First-principles data

Hf-Pt-Cd compound Hf₄PtCd (No. 12), (1 0 0) surface plane, film thickness 17.3 Å
functional: PBE
density of states within about 0.2 eV of the Fermi energy: 1.016 states/eV per atom